DFT results

According to r²SCAN, Co at the (10-13)[1-210] symmetric tilt grain boundary in hcp Ru (one solute atom per 0.67 nm²) (remark: not checked against measurements; the host has moments that may be an artifact) has an E_seg^FS (substitutional site in bulk Ru → most stable site on either fracture surface, negative = bound) of -0.80 eV.

According to r²SCAN, Ti at the coincidence interface of Ru(0001) with TiN(001) (one solute atom per 1.01 nm², matched at 16:11 surface cells, rotated by 4.3°, TiN strained by 3.1% and -0.2%) (remark: not checked against measurements; an idealized interface, with no sites tried inside the TiN) has a ΔE_seg (free surface) for a solute moving from a bulk Ru substitutional site onto the TiN fracture surface, negative if bound of 3.08 eV.

At the r²SCAN level, Co at the coincidence interface between Ru(0001) and β-Si₃N₄(0001) (one solute atom per 1.58 nm², matched at 25:3 surface cells, rotated by 30°, Si3N4 strained by 2.6% and 2.6%) (remark: not checked against measurements; an idealized interface, with no sites tried inside the Si3N4; includes a transfer of charge that parted faces wouldn't have) shows a ΔE_seg (free surface) for a solute moving from a bulk Ru substitutional site onto the Si₃N₄ fracture surface, negative if bound of -0.16 eV.

According to r²SCAN, Ti at the coincidence interface of Ru(0001) with bcc Ta(110) (one solute atom per 0.76 nm², matched at 6:5 surface cells, rotated by 19.5°, Ta strained by 0.2% and -1.8%) (remark: not checked against measurements; an idealized interface, with no sites tried inside the Ta; the conductor would break within itself first) has a segregation energy E_seg^surf for the Ta free surface exposed by fracture, measured from a substitutional bulk Ru site (< 0 if bound) of 1.46 eV.

At the r²SCAN level, W at the coincidence-lattice interface of Ru(0001) on Ti(0001) (one solute atom per 1.01 nm², matched at 16:13 surface cells, rotated by 13.9°, Ti strained by 2.2% and 2.2%) (remark: not checked against measurements; an idealized interface, with no sites tried inside the Ti; the conductor would break within itself first) shows a free-surface segregation energy of a substitutional solute in ruthenium, segregated to the Ru fracture surface (negative if bound) of -0.47 eV.